Relaxed structures from a DFT study of these cases:
- a 2-atom Co cluster on α-cristobalite SiO2(101) with 4.9 NH2 per nm²
- a single Co adatom on α-cristobalite SiO2(101) with 4.9 NH2 per nm²
- a 3-atom Co cluster on α-cristobalite SiO2(101) with 4.9 NH2 per nm²
- a 4-atom Co cluster on α-cristobalite SiO2(101) with 4.9 NH2 per nm²
- a 5-atom Co cluster on α-cristobalite SiO2(101) with 4.9 NH2 per nm²
- a 6-atom Co cluster on α-cristobalite SiO2(101) with 4.9 NH2 per nm²

They can include metastable forms and reference structures, such as a clean host or a free molecule. Learned potentials proposed many of the starting structures, and made any amorphous part.

A slab (Co2H24N8O56Si32, net moment 4 μB), relaxed in PBEsol with the first 40 atoms held:
122
Lattice="12.8567 0 0 -2.0524 12.6918 0 0 0 27.6" pbc="T T F"
H 7.08 2.814 2
H 3.353 5.987 2
H -0.375 9.16 2
H 8.755 12.333 2
H 1.73 0.184 2.474
H 10.859 3.357 2.474
H 7.132 6.53 2.474
H 3.405 9.703 2.474
O 5.86 1.102 3.332
O 2.133 4.275 3.332
O 11.262 7.448 3.332
O 7.535 10.621 3.332
Si 6.589 2.542 3.355
Si 2.862 5.715 3.355
Si -0.866 8.888 3.355
Si 8.264 12.061 3.355
Si 2.254 0.294 3.843
O 9.267 0.518 3.774
Si 11.383 3.467 3.843
O 5.539 3.691 3.774
Si 7.656 6.64 3.843
O 1.812 6.864 3.774
Si 3.929 9.813 3.843
O 10.941 10.037 3.774
O 0 2.816 3.898
O 9.129 5.989 3.898
O 5.402 9.162 3.898
O 1.675 12.335 3.898
Si 5.232 0.017 4.345
O 2.383 1.84 4.29
Si 1.505 3.19 4.345
O 11.512 5.013 4.29
Si 10.634 6.363 4.345
O 7.785 8.186 4.29
Si 6.907 9.536 4.345
O 4.058 11.359 4.29
O 7.806 2.578 4.414
O 4.078 5.75 4.414
O 0.351 8.923 4.414
O 9.48 12.096 4.414
Si 9.105 1.715 4.86
O 10.411 2.675 4.884
Si 5.38 4.892 4.868
O 6.689 5.847 4.883
Si 1.653 8.066 4.865
O 2.961 9.022 4.88
Si 10.781 11.238 4.867
O -0.767 12.194 4.881
O 5.272 0.656 5.83
O 1.536 3.821 5.837
O 6.941 10.192 5.82
O 10.638 6.973 5.851
O 8.889 1.115 6.354
O 5.194 4.351 6.392
O 1.459 7.516 6.378
O 10.586 10.693 6.387
Si 4.661 0.447 7.31
Si 0.923 3.606 7.318
O 5.571 8.541 7.344
Si 6.326 9.975 7.295
O 0.116 2.196 7.353
O 9.296 5.348 7.44
Si 10.072 6.774 7.354
O 1.812 11.727 7.362
O 3.647 1.671 7.624
O 5.286 11.171 7.623
O -0.073 4.83 7.668
O 9.034 7.981 7.686
Si 9.462 1.286 7.864
Si 5.71 4.536 7.924
Si 2.013 7.706 7.898
Si -1.712 10.877 7.907
O 10.935 0.637 8.007
O 3.493 7.065 8.046
O 7.184 3.879 8.118
O -0.244 10.219 8.059
O 9.598 2.858 8.249
O 2.134 9.263 8.341
O 5.858 0.49 8.405
Si 12.44 1.105 8.434
O 2.11 3.626 8.423
Si 8.731 4.213 8.441
O 5.848 6.087 8.379
O 11.284 6.839 8.423
Si 5.013 7.484 8.449
O 7.544 10.05 8.364
O -1.588 12.431 8.362
Si 1.282 10.643 8.453
Si 3.422 2.75 8.824
Si 8.825 9.149 8.799
Si 5.093 12.271 8.814
O 8.465 0.533 8.908
O 4.711 3.742 8.932
Si -0.281 5.94 8.85
O 1.026 6.914 8.91
O 10.135 10.094 8.923
N -0.229 1.788 9.994
N 5.282 8.189 9.989
N 1.537 11.312 10.009
H 12.332 2.767 10.109
N 8.915 4.703 10.12
H 5.024 9.182 10.108
H 1.339 12.318 10.125
N 3.143 1.948 10.311
N -0.61 5.176 10.345
N 4.801 11.475 10.301
N 8.415 8.456 10.352
H 2.144 1.874 10.543
H 9.838 4.425 10.491
H 7.376 8.44 10.45
H 3.793 11.391 10.504
H 8.209 4.273 10.733
Co 8.994 6.598 10.712
H 12.31 1.237 10.792
H 5.005 7.654 10.812
H 1.173 10.792 10.808
H 0.208 4.94 10.91
H 11.565 5.688 10.968
H 3.689 2.226 11.124
H 5.315 11.785 11.124
H 8.832 8.922 11.166
Co 10.03 6.618 12.466

A slab (Co2H24N8O56Si32, net moment 4 μB), relaxed in rev-vdW-DF2 with the first 40 atoms held:
122
Lattice="12.8567 0 0 -2.0524 12.6918 0 0 0 27.6" pbc="T T F"
H 7.08 2.814 2
H 3.353 5.987 2
H -0.375 9.16 2
H 8.755 12.333 2
H 1.73 0.184 2.474
H 10.859 3.357 2.474
H 7.132 6.53 2.474
H 3.405 9.703 2.474
O 5.86 1.102 3.332
O 2.133 4.275 3.332
O 11.262 7.448 3.332
O 7.535 10.621 3.332
Si 6.589 2.542 3.355
Si 2.862 5.715 3.355
Si -0.866 8.888 3.355
Si 8.264 12.061 3.355
Si 2.254 0.294 3.843
O 9.267 0.518 3.774
Si 11.383 3.467 3.843
O 5.539 3.691 3.774
Si 7.656 6.64 3.843
O 1.812 6.864 3.774
Si 3.929 9.813 3.843
O 10.941 10.037 3.774
O 0 2.816 3.898
O 9.129 5.989 3.898
O 5.402 9.162 3.898
O 1.675 12.335 3.898
Si 5.232 0.017 4.345
O 2.383 1.84 4.29
Si 1.505 3.19 4.345
O 11.512 5.013 4.29
Si 10.634 6.363 4.345
O 7.785 8.186 4.29
Si 6.907 9.536 4.345
O 4.058 11.359 4.29
O 7.806 2.578 4.414
O 4.078 5.75 4.414
O 0.351 8.923 4.414
O 9.48 12.096 4.414
Si 9.103 1.712 4.864
O 10.413 2.674 4.893
Si 5.378 4.889 4.872
O 6.691 5.846 4.893
Si 1.651 8.063 4.869
O 2.962 9.021 4.891
Si 10.78 11.235 4.871
O -0.766 12.193 4.892
O 5.271 0.665 5.832
O 1.544 3.828 5.838
O 6.938 10.202 5.822
O 10.641 6.986 5.851
O 8.878 1.094 6.351
O 5.184 4.322 6.387
O 1.442 7.488 6.373
O 10.574 10.664 6.382
Si 4.668 0.444 7.319
O 0.144 2.175 7.345
Si 0.932 3.6 7.322
O 5.586 8.528 7.344
Si 6.33 9.973 7.302
O 9.32 5.333 7.434
Si 10.082 6.771 7.358
O 1.841 11.706 7.364
O 3.634 1.651 7.651
O -0.084 4.812 7.672
O 9.024 7.961 7.709
O 5.278 11.158 7.655
Si 9.494 1.257 7.848
O 10.966 0.586 7.948
Si 5.741 4.501 7.907
Si 2.038 7.665 7.882
Si -1.683 10.838 7.89
O 3.52 7.005 7.981
O -0.215 10.161 7.999
O 7.215 3.824 8.059
O 9.656 2.835 8.223
O 5.902 6.059 8.348
O 2.185 9.227 8.316
O -1.538 12.398 8.334
O 5.871 0.499 8.414
Si 12.466 1.062 8.408
O 2.12 3.631 8.433
Si 8.757 4.175 8.417
O 11.297 6.841 8.432
Si 5.032 7.439 8.424
O 7.555 10.05 8.371
Si 1.305 10.595 8.43
Si 3.431 2.752 8.845
Si 8.834 9.146 8.812
Si 5.106 12.28 8.836
O 8.497 0.525 8.911
O 4.742 3.724 8.933
Si -0.273 5.93 8.857
O 1.052 6.887 8.911
O 10.165 10.072 8.924
N -0.248 1.721 9.985
N 5.247 8.119 9.984
N 1.51 11.238 10.007
H 12.285 2.685 10.123
N 8.89 4.651 10.11
H 4.956 9.092 10.133
H 1.289 12.23 10.15
N 4.84 11.525 10.35
N 3.172 1.984 10.354
N -0.597 5.166 10.357
N 8.45 8.478 10.387
H 9.792 4.346 10.507
H 7.424 8.489 10.535
H 2.19 1.9 10.629
H 3.852 11.423 10.602
H 8.156 4.22 10.688
H 12.315 1.142 10.771
Co 8.969 6.566 10.779
H 5.01 7.55 10.795
H 1.165 10.686 10.792
H 0.224 4.897 10.904
H 11.596 5.666 10.987
H 3.761 2.237 11.144
H 5.399 11.816 11.148
H 8.906 8.946 11.177
Co 9.937 6.546 12.6

A slab (Co3H24N8O56Si32, net moment 5 μB), relaxed in r2SCAN+rVV10 with the first 40 atoms held:
123
Lattice="12.8567 0 0 -2.0524 12.6918 0 0 0 27.6" pbc="T T F"
H 7.08 2.814 2
H 3.353 5.987 2
H -0.375 9.16 2
H 8.755 12.333 2
H 1.73 0.184 2.474
H 10.859 3.357 2.474
H 7.132 6.53 2.474
H 3.405 9.703 2.474
O 5.86 1.102 3.332
O 2.133 4.275 3.332
O 11.262 7.448 3.332
O 7.535 10.621 3.332
Si 6.589 2.542 3.355
Si 2.862 5.715 3.355
Si -0.866 8.888 3.355
Si 8.264 12.061 3.355
Si 2.254 0.294 3.843
O 9.267 0.518 3.774
Si 11.383 3.467 3.843
O 5.539 3.691 3.774
Si 7.656 6.64 3.843
O 1.812 6.864 3.774
Si 3.929 9.813 3.843
O 10.941 10.037 3.774
O 0 2.816 3.898
O 9.129 5.989 3.898
O 5.402 9.162 3.898
O 1.675 12.335 3.898
Si 5.232 0.017 4.345
O 2.383 1.84 4.29
Si 1.505 3.19 4.345
O 11.512 5.013 4.29
Si 10.634 6.363 4.345
O 7.785 8.186 4.29
Si 6.907 9.536 4.345
O 4.058 11.359 4.29
O 7.806 2.578 4.414
O 4.078 5.75 4.414
O 0.351 8.923 4.414
O 9.48 12.096 4.414
Si 9.102 1.719 4.846
Si 5.379 4.895 4.847
Si 1.647 8.065 4.846
O 10.407 2.673 4.866
O 6.681 5.85 4.866
O 2.954 9.016 4.866
Si 10.779 11.236 4.855
O -0.774 12.192 4.864
O 5.312 0.643 5.83
O 1.495 3.799 5.849
O 10.668 7.032 5.806
O 6.936 10.165 5.832
O 8.882 1.128 6.328
O 5.192 4.327 6.347
O 1.429 7.481 6.337
O 10.599 10.647 6.35
Si 4.7 0.378 7.293
O 9.366 5.353 7.324
Si 10.101 6.789 7.288
O 5.589 8.501 7.345
Si 6.368 9.915 7.317
O 1.913 11.633 7.285
O 0.211 2.13 7.428
Si 0.971 3.543 7.359
O 3.661 1.568 7.62
O 9.052 7.952 7.667
O 5.344 11.099 7.715
Si 9.485 1.305 7.818
Si 5.805 4.492 7.835
O -0.039 4.731 7.802
Si 2.055 7.664 7.817
O 10.932 0.604 7.908
O 7.284 3.864 7.927
O 3.514 6.983 7.881
Si -1.693 10.835 7.858
O -0.214 10.194 8.001
O 9.641 2.861 8.217
O 2.203 9.22 8.222
O 5.898 6.038 8.3
O 11.348 6.859 8.314
O -1.588 12.383 8.278
O 5.865 0.428 8.421
Si 12.411 1.036 8.435
O 2.225 3.575 8.385
Si 8.808 4.236 8.354
Si 5.01 7.388 8.368
O 7.566 9.951 8.399
Si 1.314 10.574 8.358
O 8.465 0.577 8.843
Si 3.536 2.718 8.755
O 4.833 3.674 8.838
Si -0.238 5.983 8.798
Si 8.874 9.086 8.818
Si 5.138 12.271 8.811
O 1.069 6.923 8.868
O 10.184 10.034 8.872
N 9.043 4.846 9.928
N 1.417 11.271 9.919
N 12.306 1.663 9.991
N 5.121 8.007 9.959
H 8.808 5.815 10.115
H 4.619 8.874 10.123
H 3.185 0.935 10.245
N 3.468 1.918 10.307
N 8.637 8.36 10.341
H 2.347 11.262 10.324
N 4.851 11.543 10.338
H 0.202 2.21 10.441
H 11.373 4.901 10.391
N -0.612 5.445 10.416
H 7.671 8.214 10.611
H 0.75 10.946 10.606
H 11.786 1.17 10.7
H 4.388 1.935 10.748
H 8.806 4.266 10.72
H 4.888 7.358 10.7
H 5.593 10.929 10.654
H -0.818 6.248 11.015
H 9.184 8.681 11.125
H 4.634 12.176 11.098
Co 2.31 2.876 11.601
Co 0.603 4.393 11.603
Co 1.315 3.452 13.464

A slab (Co3H24N8O56Si32, net moment 7 μB), relaxed in r2SCAN+rVV10 with the first 40 atoms held:
123
Lattice="12.8567 0 0 -2.0524 12.6918 0 0 0 27.6" pbc="T T F"
H 7.08 2.814 2
H 3.353 5.987 2
H -0.375 9.16 2
H 8.755 12.333 2
H 1.73 0.184 2.474
H 10.859 3.357 2.474
H 7.132 6.53 2.474
H 3.405 9.703 2.474
O 5.86 1.102 3.332
O 2.133 4.275 3.332
O 11.262 7.448 3.332
O 7.535 10.621 3.332
Si 6.589 2.542 3.355
Si 2.862 5.715 3.355
Si -0.866 8.888 3.355
Si 8.264 12.061 3.355
Si 2.254 0.294 3.843
O 9.267 0.518 3.774
Si 11.383 3.467 3.843
O 5.539 3.691 3.774
Si 7.656 6.64 3.843
O 1.812 6.864 3.774
Si 3.929 9.813 3.843
O 10.941 10.037 3.774
O 0 2.816 3.898
O 9.129 5.989 3.898
O 5.402 9.162 3.898
O 1.675 12.335 3.898
Si 5.232 0.017 4.345
O 2.383 1.84 4.29
Si 1.505 3.19 4.345
O 11.512 5.013 4.29
Si 10.634 6.363 4.345
O 7.785 8.186 4.29
Si 6.907 9.536 4.345
O 4.058 11.359 4.29
O 7.806 2.578 4.414
O 4.078 5.75 4.414
O 0.351 8.923 4.414
O 9.48 12.096 4.414
Si 5.375 4.895 4.836
Si 10.779 11.24 4.847
Si 9.106 1.719 4.855
O 10.408 2.675 4.865
O 6.68 5.846 4.867
Si 1.649 8.064 4.851
O 2.954 9.02 4.865
O -0.773 12.192 4.866
O 5.212 0.643 5.842
O 1.551 3.83 5.818
O 10.672 6.986 5.837
O 6.953 10.155 5.834
O 5.15 4.295 6.313
O 1.459 7.483 6.343
O 10.569 10.667 6.341
O 8.933 1.142 6.356
Si 4.689 0.343 7.341
O 0.259 2.101 7.31
Si 0.974 3.552 7.291
O 9.386 5.247 7.308
Si 10.127 6.682 7.324
O 5.65 8.43 7.318
Si 6.377 9.876 7.311
O 1.895 11.599 7.349
O -0.08 4.704 7.668
O 9.071 7.832 7.748
O 5.323 11.034 7.688
O 3.629 1.462 7.846
O 7.29 3.764 7.781
Si 5.822 4.418 7.773
Si 2.047 7.595 7.847
Si -1.684 10.793 7.835
Si 9.528 1.262 7.86
O 3.541 6.98 7.904
O -0.213 10.13 7.896
O 11.014 0.64 7.955
O 5.958 5.971 8.217
O 2.209 3.61 8.336
Si 8.761 4.169 8.342
Si 5.057 7.307 8.325
O 2.166 9.139 8.324
O -1.544 12.332 8.32
O 5.933 0.388 8.368
Si 12.534 1.034 8.383
O 9.625 2.801 8.354
O 11.318 6.716 8.41
O 7.582 9.916 8.391
Si 1.294 10.499 8.376
Si 3.493 2.765 8.804
O 4.875 3.591 8.782
Si -0.238 5.835 8.834
O 1.077 6.779 8.832
Si 8.876 9.035 8.81
O 10.18 9.998 8.833
Si 5.168 12.199 8.813
O 8.552 0.429 8.851
N -0.096 1.713 9.932
N 8.788 4.838 9.912
H 8.245 5.686 10.039
N 5.188 7.86 9.982
N 1.43 11.111 9.97
H -0.302 2.703 10.06
H 4.799 8.793 10.131
H 0.881 11.937 10.173
N -0.448 5.109 10.35
H 6.176 7.91 10.255
N 8.529 8.35 10.343
N 4.912 11.511 10.35
N 3.218 2.412 10.489
H 3.943 11.4 10.624
H 12.433 1.195 10.736
H 2.252 2.127 10.66
H 8.579 4.211 10.678
H 11.479 5.117 10.746
H 9.232 7.718 10.709
H 1.293 10.436 10.713
H 3.847 1.727 10.9
H 0.263 5.293 11.059
H 8.285 9.004 11.076
H 5.471 11.823 11.128
Co 4.306 6.423 11.172
Co 3.659 4.283 11.366
Co 2.443 5.922 12.346

A slab (Co3H24N8O56Si32, net moment 5 μB), relaxed in r2SCAN+rVV10 with the first 40 atoms held:
123
Lattice="12.8567 0 0 -2.0524 12.6918 0 0 0 27.6" pbc="T T F"
H 7.08 2.814 2
H 3.353 5.987 2
H -0.375 9.16 2
H 8.755 12.333 2
H 1.73 0.184 2.474
H 10.859 3.357 2.474
H 7.132 6.53 2.474
H 3.405 9.703 2.474
O 5.86 1.102 3.332
O 2.133 4.275 3.332
O 11.262 7.448 3.332
O 7.535 10.621 3.332
Si 6.589 2.542 3.355
Si 2.862 5.715 3.355
Si -0.866 8.888 3.355
Si 8.264 12.061 3.355
Si 2.254 0.294 3.843
O 9.267 0.518 3.774
Si 11.383 3.467 3.843
O 5.539 3.691 3.774
Si 7.656 6.64 3.843
O 1.812 6.864 3.774
Si 3.929 9.813 3.843
O 10.941 10.037 3.774
O 0 2.816 3.898
O 9.129 5.989 3.898
O 5.402 9.162 3.898
O 1.675 12.335 3.898
Si 5.232 0.017 4.345
O 2.383 1.84 4.29
Si 1.505 3.19 4.345
O 11.512 5.013 4.29
Si 10.634 6.363 4.345
O 7.785 8.186 4.29
Si 6.907 9.536 4.345
O 4.058 11.359 4.29
O 7.806 2.578 4.414
O 4.078 5.75 4.414
O 0.351 8.923 4.414
O 9.48 12.096 4.414
Si 9.106 1.721 4.84
Si 5.377 4.892 4.849
Si 10.778 11.24 4.841
O 10.408 2.677 4.865
O 6.679 5.849 4.866
Si 1.65 8.065 4.853
O 2.954 9.02 4.866
O -0.773 12.192 4.865
O 5.284 0.646 5.835
O 1.561 3.806 5.834
O 10.629 6.993 5.84
O 6.885 10.187 5.823
O 8.923 1.105 6.315
O 5.195 4.293 6.337
O 1.467 7.483 6.35
O 10.573 10.647 6.325
Si 4.785 0.292 7.326
O 0.364 2.008 7.324
Si 1.039 3.474 7.322
O 9.416 5.22 7.328
Si 10.155 6.654 7.349
O 5.762 8.355 7.325
Si 6.447 9.818 7.329
O 2.077 11.512 7.295
O -0.041 4.59 7.746
O -0.079 10.107 7.699
O 11.081 0.591 7.776
Si 9.6 1.223 7.777
O 3.693 1.377 7.81
Si 5.835 4.367 7.821
O 3.605 6.938 7.834
Si 2.113 7.554 7.832
Si -1.563 10.729 7.768
O 7.32 3.738 7.853
O 9.103 7.743 7.915
O 5.366 10.876 7.91
O 9.724 2.762 8.24
Si 12.564 0.912 8.329
Si 8.829 4.104 8.343
O 5.944 5.898 8.342
O 11.429 6.688 8.338
Si 5.109 7.283 8.348
O 7.753 9.906 8.261
Si 1.38 10.464 8.315
O -1.442 12.264 8.275
O 6.014 0.363 8.377
O 2.277 3.543 8.363
O 2.22 9.08 8.374
O 8.62 0.405 8.762
Si 3.527 2.627 8.826
O 4.874 3.531 8.816
Si -0.169 5.796 8.828
O 1.183 6.694 8.839
Si 9.003 9.078 8.837
O 10.418 9.846 8.789
Si 5.238 12.185 8.852
N 5.233 7.924 9.927
N 1.369 11.154 9.877
N 12.597 1.505 9.969
N 8.985 4.644 9.955
H 0.798 11.984 9.988
H 12.321 2.484 10.066
H 4.788 8.818 10.091
H 8.426 5.433 10.251
H 0.686 1.425 10.352
N 3.145 2.004 10.374
N -0.416 5.162 10.386
N 8.689 8.792 10.519
N 5.063 11.837 10.533
H 11.479 4.983 10.65
H 8.967 3.918 10.662
H 5.029 7.307 10.701
H 7.758 8.433 10.719
H 1.189 10.531 10.652
H 3.825 1.382 10.792
H 5.414 10.939 10.878
H 9.383 8.259 11.036
H 4.191 12.081 10.99
Co 11.264 0.363 11.067
H 2.848 2.674 11.071
Co 8.582 10.788 11.142
Co 7.052 12.386 11.072
H 0.109 5.531 11.162

A slab (Co3H24N8O56Si32, net moment 5 μB), relaxed in r2SCAN+rVV10 with the first 40 atoms held:
123
Lattice="12.8567 0 0 -2.0524 12.6918 0 0 0 27.6" pbc="T T F"
H 7.08 2.814 2
H 3.353 5.987 2
H -0.375 9.16 2
H 8.755 12.333 2
H 1.73 0.184 2.474
H 10.859 3.357 2.474
H 7.132 6.53 2.474
H 3.405 9.703 2.474
O 5.86 1.102 3.332
O 2.133 4.275 3.332
O 11.262 7.448 3.332
O 7.535 10.621 3.332
Si 6.589 2.542 3.355
Si 2.862 5.715 3.355
Si -0.866 8.888 3.355
Si 8.264 12.061 3.355
Si 2.254 0.294 3.843
O 9.267 0.518 3.774
Si 11.383 3.467 3.843
O 5.539 3.691 3.774
Si 7.656 6.64 3.843
O 1.812 6.864 3.774
Si 3.929 9.813 3.843
O 10.941 10.037 3.774
O 0 2.816 3.898
O 9.129 5.989 3.898
O 5.402 9.162 3.898
O 1.675 12.335 3.898
Si 5.232 0.017 4.345
O 2.383 1.84 4.29
Si 1.505 3.19 4.345
O 11.512 5.013 4.29
Si 10.634 6.363 4.345
O 7.785 8.186 4.29
Si 6.907 9.536 4.345
O 4.058 11.359 4.29
O 7.806 2.578 4.414
O 4.078 5.75 4.414
O 0.351 8.923 4.414
O 9.48 12.096 4.414
Si 9.102 1.72 4.847
Si 5.381 4.894 4.849
Si 10.775 11.235 4.846
O 10.41 2.672 4.868
O 6.681 5.851 4.865
Si 1.65 8.066 4.852
O 2.953 9.022 4.864
O -0.777 12.193 4.867
O 5.274 0.651 5.831
O 1.458 3.792 5.849
O 10.68 7.035 5.804
O 6.971 10.184 5.817
O 8.882 1.149 6.34
O 5.217 4.318 6.348
O 10.566 10.616 6.322
O 1.48 7.494 6.356
Si 4.736 0.373 7.324
O 9.483 5.288 7.322
Si 10.154 6.756 7.295
O 5.663 8.491 7.314
Si 6.42 9.916 7.304
O 1.889 11.66 7.324
Si 1.029 3.583 7.396
O 0.311 2.147 7.567
O 9.066 7.877 7.697
O 5.381 11.086 7.688
O 11.021 0.623 7.783
Si 9.54 1.271 7.811
O 3.715 1.544 7.76
Si 5.871 4.492 7.82
Si 2.116 7.665 7.836
O -0.166 10.103 7.832
Si -1.648 10.74 7.798
O 7.355 3.865 7.879
O -0.01 4.736 7.857
O 3.582 7.003 7.911
O -1.509 12.293 8.228
O 9.683 2.809 8.297
O 2.368 3.715 8.288
O 5.961 6.038 8.276
O 11.408 6.87 8.305
O 2.249 9.219 8.275
Si 1.316 10.539 8.34
O 5.954 0.396 8.384
Si 12.496 0.934 8.388
Si 8.869 4.209 8.362
Si 5.093 7.402 8.366
O 7.64 9.947 8.363
Si 3.585 2.787 8.785
Si -0.191 6.003 8.843
Si 8.912 9.047 8.817
O 10.254 9.962 8.849
Si 5.21 12.234 8.822
O 8.594 0.471 8.854
O 4.93 3.679 8.854
O 1.134 6.921 8.887
N 9.068 4.86 9.925
N 5.272 8.048 9.932
N 1.377 11.151 9.939
N 12.457 1.262 10.074
H 8.785 5.822 10.088
H 5.056 9.031 10.073
H 0.703 11.871 10.175
N 3.294 2.119 10.361
H 11.967 2.1 10.4
N 8.661 8.364 10.354
N 4.958 11.558 10.361
H 3.807 1.257 10.534
N -0.577 5.578 10.49
H 11.286 5.322 10.551
H 7.688 8.228 10.609
H 12.192 0.489 10.675
H 8.84 4.289 10.727
H 4.939 7.506 10.716
H 1.376 10.463 10.68
H 4.007 11.538 10.702
Co 1.341 2.083 10.953
H 3.485 2.76 11.134
H -0.439 6.385 11.101
H 9.195 8.709 11.137
H 5.611 11.748 11.105
Co 0.365 4.083 11.411
Co 0.743 2.581 13.064

A slab (Co3H24N8O56Si32, net moment 5 μB), relaxed in r2SCAN+rVV10 with the first 40 atoms held:
123
Lattice="12.8567 0 0 -2.0524 12.6918 0 0 0 27.6" pbc="T T F"
H 7.08 2.814 2
H 3.353 5.987 2
H -0.375 9.16 2
H 8.755 12.333 2
H 1.73 0.184 2.474
H 10.859 3.357 2.474
H 7.132 6.53 2.474
H 3.405 9.703 2.474
O 5.86 1.102 3.332
O 2.133 4.275 3.332
O 11.262 7.448 3.332
O 7.535 10.621 3.332
Si 6.589 2.542 3.355
Si 2.862 5.715 3.355
Si -0.866 8.888 3.355
Si 8.264 12.061 3.355
Si 2.254 0.294 3.843
O 9.267 0.518 3.774
Si 11.383 3.467 3.843
O 5.539 3.691 3.774
Si 7.656 6.64 3.843
O 1.812 6.864 3.774
Si 3.929 9.813 3.843
O 10.941 10.037 3.774
O 0 2.816 3.898
O 9.129 5.989 3.898
O 5.402 9.162 3.898
O 1.675 12.335 3.898
Si 5.232 0.017 4.345
O 2.383 1.84 4.29
Si 1.505 3.19 4.345
O 11.512 5.013 4.29
Si 10.634 6.363 4.345
O 7.785 8.186 4.29
Si 6.907 9.536 4.345
O 4.058 11.359 4.29
O 7.806 2.578 4.414
O 4.078 5.75 4.414
O 0.351 8.923 4.414
O 9.48 12.096 4.414
Si 9.105 1.715 4.85
Si 5.375 4.895 4.843
Si 10.778 11.239 4.846
O 10.405 2.677 4.867
O 6.682 5.845 4.867
Si 1.652 8.066 4.853
O 2.954 9.023 4.865
O -0.773 12.19 4.864
O 5.269 0.651 5.831
O 1.579 3.833 5.823
O 10.581 6.977 5.845
O 6.947 10.205 5.804
O 8.936 1.097 6.335
O 5.149 4.323 6.333
O 10.574 10.656 6.339
O 1.482 7.495 6.356
Si 4.734 0.358 7.321
O 0.293 2.082 7.258
Si 1.005 3.53 7.295
O 5.717 8.468 7.319
Si 6.411 9.927 7.291
O 1.946 11.613 7.327
Si 10.139 6.751 7.386
O 9.391 5.328 7.52
O -0.059 4.678 7.679
O 5.334 11.059 7.69
Si 9.534 1.25 7.83
O 3.683 1.503 7.76
O 7.263 3.794 7.813
Si 5.791 4.454 7.809
Si 2.107 7.625 7.846
O -0.169 10.145 7.847
Si -1.626 10.829 7.807
O 3.602 7.025 7.906
O 9.116 7.909 7.873
O 11.023 0.64 7.958
O 9.635 2.802 8.249
O -1.459 12.382 8.22
Si 12.546 1.034 8.338
O 5.94 5.991 8.293
O 11.473 6.835 8.289
O 2.185 9.164 8.344
O 7.664 10.037 8.299
O 5.951 0.412 8.382
O 2.201 3.581 8.389
Si 8.741 4.14 8.395
Si 5.12 7.386 8.366
Si 1.323 10.532 8.36
Si 3.5 2.714 8.816
O 4.816 3.661 8.827
Si -0.18 5.878 8.761
Si 8.931 9.186 8.845
Si 5.184 12.217 8.82
O 8.569 0.448 8.855
O 1.168 6.77 8.851
O 10.253 10.106 8.875
N -0.219 1.742 9.893
N 5.331 8.042 9.925
N 1.419 11.195 9.934
N 8.74 4.537 10.059
H 5.036 8.999 10.092
H 0.944 12.081 10.067
H 0.685 1.662 10.348
H -0.283 4.098 10.26
N -0.469 5.105 10.288
N 3.176 2.05 10.364
H 8.331 5.43 10.363
N 4.934 11.527 10.355
N 8.542 8.811 10.503
H 11.902 1.533 10.555
H 7.544 8.575 10.575
H 3.97 11.419 10.642
H 8.436 3.819 10.707
H 5.14 7.468 10.734
H 1.172 10.577 10.697
H 3.928 1.496 10.757
Co 10.501 5.358 11.034
H 2.881 2.714 11.069
H 0.01 5.513 11.087
H 8.706 9.631 11.092
H 5.518 11.801 11.129
Co 9.453 7.329 11.453
Co 9.778 5.838 13.117
